First-principles data

We ran PET-OMat-S (machine-learned potential) on AgPdSn (space group Amm2) and found that its ΔHf is -0.2 eV/atom.
When ordered InAs0.5Sb0.5 (space group I-42d) is calculated with r²SCAN, the mean atomic volume is 32 A^3/atom.
When FeAu2Rh (space group I-4m2) (pressure: 4 GPa) is calculated with PBEsol, the theoretical VBM–CBM gap is 0.0 eV.
We ran LC-ωPBE on SiC (space group Imm2) (ε_biax = +1.6% in the (100) plane, all other strains zero) and found that its theoretical VBM–CBM gap is 6.3 eV. Measurements on unstrained SiC (6H, P63mc) find a band gap of 3.03 eV (0 K, indirect).
When ordered GaAs0.25P0.25Sb0.5 (space group I-4) is calculated with PBEsol, the ΔHf is -0.2 eV/atom.
We ran r²SCAN on Ag2CdGeSe3Te (space group Cm) (biaxial ε∥ = +0.8%, (010) plane) and found that its lowest optical phonon frequency at Γ (imaginary shown as negative) is 25.88 1/cm.
We ran r²SCAN on Mg2Pd2Al (space group Immm) and found that its lowest optical phonon frequency at Γ (imaginary shown as negative) is 82.17 1/cm.
We ran PBEsol on Ti4BN3 (space group R-3m) and found that its DOS within ~0.2 eV of EF is 0.356 states/eV per atom, its GH is 169.3 GPa, its aggregate Young's modulus Y (VRH) is 419.6 GPa, its elastic modulus C11 is 471.8 GPa, its elastic modulus C12 is 169.7 GPa and its elastic modulus C13 is 166.7 GPa.